Calculated properties

| Compound | Space group | Method | Near-Fermi-level density of states (DOS, window half-width ≈ 0.4 eV) [states/eV per atom] |
|---|---|---|---|
| Al2 In1 Ir3 | P4/mmm | BLYP | 0.251 |